Simulation summary

We ran DD-PBE0 on HSE06 geometries on W at the Ti position (W_Ti) in rutile (titanium dioxide) (charge 0, spin 1, about Cs symmetry, nucleus: Ti with 6 O at 1.99 to 2.06 Å, with the most spin) (remark: not checked against measurements) and found that its quadrupole coupling eQVzz/h of ⁴⁷Ti is 21.2 MHz.